{"formula": "SnPbSi₂S₆", "sg": "P312", "xc": "rVV10", "remark": "doubtful: the gap is so narrow that the bands may be inverted", "me* [m₀]": 0.47}